DFT results

amorphous SiO₂ structure of typical density obtained via bond-switching moves, one CO molecule, passing through a ring of 7 Si and 7 O at one periodic cell's bottleneck, centred 2.36 Å from the nearest atom of the undisturbed structure, closest contact 2.57 Å between C of the gas and O of the glass
functional: r2SCAN+rVV10
remark: the glass is a bond-switching model
length of the hop over the barrier: 6.8 Å
largest net move of an atom of the glass in the hop over the barrier: 0.2 Å
barrier of that single hop from its shallower side (at coarser settings): 0.49 eV
barrier of that single hop from its deeper side (at coarser settings): 0.71 eV

TaN (space group P-6m2), C trapped at a vacancy of Ta, C next to 1 N, host N displaced off the lattice sites
functional: r²SCAN
remark: not checked against measurements
binding energy of interstitial C to the vacancy (positive if they attract, without zero-point energy): 2.91 eV
binding energy of interstitial C to the vacancy (positive if they attract, with zero-point energy): 2.94 eV

Cu_6 on clean GaAs(110), unreacted with the surface
functional: rev-vdW-DF2
remark: the same calculation in r2SCAN+rVV10 missed its lab check; an atom lies within the surface; a larger cell may hold a lower, longer shape; rests on an intact structure that is metastable against reacting with the surface; the flat form isn't level
energy of the heaped or upright form less the flat-lying form: -0.32 eV

oxygen-vacancy–chlorine complex near the amorphous SiO₂/amorphous InGaZnO₄ interface (model no. 2), at a depth of 1.7 Å in amorphous SiO₂ from interface 1
functional: r²SCAN
remark: one site in one model; includes a wider rearrangement of the stack; a nearby site is lower; a lower state of another sort isn't counted; not checked against measurements
binding energy (positive if bound) relative to a free Cl atom (Fermi level at the VBM of amorphous InGaZnO4): 3.07 eV
binding energy (positive if bound) relative to a free Cl atom (Fermi level at mid-gap of amorphous InGaZnO4): 3.83 eV